Simulation summary

With r2SCAN+rVV10, we obtain for a shorted FeCAP made of (001)-oriented Pca21 Hf0.5Zr0.5O2 and (111)-oriented, titanium-terminated TiN electrodes (8 cation planes thick, ordered alloy, rock-salt TiN strained to fit the film, abrupt single-domain model, polarization counted from cubic fluorite, with V in place of all the outermost cations and 1/2 O added for each outermost cation at its top interface, polarized toward the top interface, at the interface that the polarization points away from) (remark: not checked against measurements) an interfacial Hf–Ti contact density (Hf in the film, Ti in the electrode) of 13.9 per nm², a closest Hf(film)···Ti(electrode) contact of 2.96 angstrom and a mean separation of film Hf and electrode Ti atoms in contact across the interface of 3.48 angstrom.